Crystal, System, Theory, Remark, Thermochemical threshold energy at 0 K [eV]
gas-phase DEA channel Mn(NH2)(CO)3 + e⁻ → Mn(CO)3⁻ + NH2, -, CCSD(T)//ωB97X-D3(BJ), not checked against measurements; some of this molecule's thresholds have a large triples correction; a ground state's spin is unsure, 2.51
EI fragmentation Mn(NH2)(CO)3 + e⁻ → [NH2]⁺ + Mn(CO)3 + 2e⁻ (gas phase), -, ωB97M-V//ωB97X-D3(BJ), "not checked against measurements; unsure, as CCSD(T) disagrees; the double hybrid and the other functionals disagree", 14.39
gas-phase dissociative ionization e⁻ + CoCp(C2Me2)(CO) → CoCp(C2Me2) + CO⁺ + 2 e⁻, C2Me2: 2-butyne, ωB97M-V//ωB97X-D3(BJ), not checked against measurements; the double hybrid and the other functionals disagree; a ground state's spin is unsure, 14.77
gas-phase ion-pair formation e⁻ + SnMe(NMe2) → SnMe⁻ + NMe2⁺ (rearranged) + e⁻, -, PBE0-D3(BJ)//ωB97X-D3(BJ), not checked against measurements, 7.56